Simulation summary

Within transition-state theory on rev-vdW-DF2//r2SCAN+rVV10 (no better than guessing on published processes), the initial uptake of bis(ethylcyclopentadienyl)ruthenium after the inhibitor acetic acid (100 Pa; a layer with a one-molecule gap in each cell wherever it stays) on clean Ru(0001) vs. hydroxylated m-ZrO2(-111) with 4.5 bridging OH/nm² (gas-phase precursor at a pressure of 10 Pa) (remark: this method missed its lab check on sticking probabilities; first steps on ideal surfaces, not a film's selectivity; this approach missed its lab check on selectivity; uptake on Ru(0001) is rough; uptake on ZrO2 may be too low) is found to have a log10 of the uptake rate on Ru(0001) over that on ZrO2 (150 °C) of 19.2, a log10 of the uptake rate on Ru(0001) over that on ZrO2 (250 °C) of 15.5 and a log10 of the uptake rate on Ru(0001) over that on ZrO2 (350 °C) of 13.1.